SnCoMn2 (space group Imm2), dilute Ir impurity by r2SCAN (remark: it replaces Sn) → heat of solution ΔH_sol at the solubility limit -0.33 eV, solute relaxation volume -7.4 Å³ per solute atom, magnetic moment of the solute atom 0.3 μB
BiY2O2 (space group I4/mmm), dilute Ir impurity by r2SCAN (remark: it replaces Bi) → heat of solution ΔH_sol at the solubility limit 2.03 eV, solute relaxation volume 4.4 Å³ per solute atom
B82-AlZr2, dilute Mn impurity by r2SCAN (remark: it replaces Al) → heat of solution ΔH_sol at the solubility limit 0.53 eV, solute relaxation volume 0.8 Å³ per solute atom, magnetic moment of the solute atom 3.8 μB
TiAlN2 (space group P4/mmm), dilute Co impurity by r2SCAN (remark: it replaces Al) → heat of solution ΔH_sol at the solubility limit -1.40 eV, solute relaxation volume 1.2 Å³ per solute atom, magnetic moment of the solute atom 2.0 μB
cubic Ti2C, dilute Au impurity by r2SCAN (remark: it replaces Ti) → heat of solution ΔH_sol at the solubility limit 4.16 eV, solute relaxation volume -0.7 Å³ per solute atom
Nb3Si2 (space group P4/mbm), dilute Au impurity by r2SCAN (remark: it replaces Nb) → heat of solution ΔH_sol at the solubility limit -0.04 eV, solute relaxation volume -1.4 Å³ per solute atom
IrV2B2 (space group Pnnm), dilute N_B by r2SCAN → heat of solution ΔH_sol at the solubility limit 3.25 eV, solute relaxation volume 1.2 Å³ per solute atom
Pt8Ti (space group I4/mmm), dilute Mn impurity by r2SCAN (remark: it replaces Ti) → heat of solution ΔH_sol at the solubility limit -0.02 eV, solute relaxation volume -0.1 Å³ per solute atom, magnetic moment of the solute atom 4.1 μB